First-principles data

W6PtRh [P4/mmm], +1% uniaxial strain along [001] / PET-OMat-S (machine-learned potential) / cell volume per atom 15.8 Å³/atom